First-principles data

crystal & case & functional & remark & result \\
\hline
bare W(110) & reaction [CH3O3S]* + Hf(NMe2)4 → NMe2* + [CH3O3S]Hf(NMe2)3* (Hf(NMe2)4 = tetrakis(dimethylamido)hafnium) at a full inhibitor layer of methanesulfonic acid (bound by MeSO3H → CH3SO3* + ½ H2; 6.1 per nm²), 1.48 nm² cell, gas at 10 Pa & transition-state theory on r2SCAN+rVV10 & not checked against measurements; an inhibitor lifts off the surface, over an unknown barrier; from a constrained structure, not a true saddle; includes a rearrangement of the surface; the final products' energy is unknown; with estimated vibrations & log10 of the net turnover frequency in s⁻¹ at 150 °C, neglecting competing reactions -84.6; log10 of the net turnover frequency in s⁻¹ at 250 °C, neglecting competing reactions -69.7; log10 of the net turnover frequency in s⁻¹ at 350 °C, neglecting competing reactions -59.6 \\
methylated amorphous SiO2 (a model of SiOCH), with 2.8 Si-CH3 and 1.4 OH per nm², carrying the product of O-H* + Ru(EtCp)(dmpd) → O-Ru(EtCp)* + Hdmpd & reaction Ru(EtCp)* + H2 → RuH(EtCp)* + H* (with that H on an atom that held the fragment), 10 Pa gas pressure, 1.45 nm² cell & transition-state theory on optB88-vdW//r2SCAN+rVV10 & not checked against measurements; one patch of a glass that a learned potential made; the precursor's own reaction is doubtful; the product can fall back, so it assumes a further step that takes 1 s; the slab may have a lower form & log10 of the net turnover frequency in s⁻¹ at 150 °C, neglecting competing reactions -17.8; log10 of the net turnover frequency in s⁻¹ at 250 °C, neglecting competing reactions -16.4; log10 of the net turnover frequency in s⁻¹ at 350 °C, neglecting competing reactions -15.4; log10 of the net turnover frequency in s⁻¹ at 450 °C, neglecting competing reactions -14.7 \\
pristine Ru(0001) & reaction Ru(EtCp)(NC4H4) → C11H12NRu* + H* (by C-H scission; Ru(EtCp)(NC4H4) = (ethylcyclopentadienyl)(pyrrolyl)ruthenium) at a full inhibitor layer of (dimethylamino)trimethylsilane (bound by SiMe3(NMe2) → SiC5H14N* + ½ H2; 1.9 per nm²), 10 Pa gas pressure, 1.57 nm² cell & transition-state theory on optB88-vdW//r2SCAN+rVV10 & not checked against measurements; assumes that the H is carried off; from a constrained structure, not a true saddle; the inhibitors move aside, over an unknown barrier; the top may be a constrained point on the way into the layer; with estimated vibrations & log10 of the net turnover frequency in s⁻¹ at 150 °C, neglecting competing reactions 1.2; log10 of the net turnover frequency in s⁻¹ at 250 °C, neglecting competing reactions 0.6; log10 of the net turnover frequency in s⁻¹ at 350 °C, neglecting competing reactions 0.2 \\
non-crystalline Si$_{3}$N$_{4}$ with 4.3 surface NH$_{2}$ and 4.3 surface NH per square nanometer & reaction Mo(CO)6 → Mo(CO)5* + CO at a full inhibitor layer of acetic acid (bound by AcOH + NH2* → C2H3O2* + NH3; 4.3 per nm²), 10 Pa gas pressure, 1.16 nm² cell & transition-state theory on optB88-vdW//r2SCAN+rVV10 & not checked against measurements; its edge-sharing tetrahedra may be unusually reactive; one patch of a glass that a learned potential made; the slab has a lower form; with estimated vibrations & log10 of the net turnover frequency in s⁻¹ at 150 °C, neglecting competing reactions -14.9; log10 of the net turnover frequency in s⁻¹ at 250 °C, neglecting competing reactions -12.1; log10 of the net turnover frequency in s⁻¹ at 350 °C, neglecting competing reactions -10.2 \\